Simulation summary

We ran r²SCAN on Hf3SrBa2O9 (P4/mmm) (pressurized to 6 GPa) and found that its volume is 13.8 Å³/atom.